Computed values

With LAK on r²SCAN geometries, we obtain for an In atom (neighbours O at 2.04, 2.08, 2.19 and 2.28 Å; nearest metal Ga at 2.83 Å; 1.82 Å from the defect) with the most spin in its sphere at an O vacancy (charge +1; the missing O was bonded to 2 In and 1 Ga; nearest metals In at 1.8 Å, Ga at 2.0 Å, Zn at 3.0 Å, In at 3.1 Å and Ga at 3.4 Å) in InGaZnO4 in a low-density amorphous state at 4.75 g/cm³ (remark: a learned potential made the glass; this form is never the stable one in HSE06) a s-channel spin population in the atom's projector augmented-wave sphere of 0.062 electrons, a spin-up minus spin-down p occupancy of the atom's PAW sphere of 0.081 electrons and a d contribution to the atomic spin moment inside the PAW sphere of 0.011 electrons.